formula; theory; remark; bond dissociation energy at 298 K (as an enthalpy) [kJ/mol]; reaction Gibbs free energy at 298 K and 1 bar [kJ/mol]; reaction Gibbs free energy at 500 K and 1 bar [kJ/mol]; reaction Gibbs free energy at 700 K and 1 bar [kJ/mol]
gas-phase reaction Bi(OMe)3 → Bi(OMe)2 + OMe; ωB97M-V//PBE0-D3(BJ); not checked against measurements; 266.0; 211; 175; 139